First-principles data

Ca2Au2AsBi [#156] by OFR2 -> density of states N(E) averaged over approximately EF ± 0.2 eV 0.085 states/eV per atom
RuBa [#194] by HISS -> density of states N(E) averaged over approximately EF ± 0.2 eV 0.892 states/eV per atom, avg. Fermi velocity vF 5.102 10⁵ m/s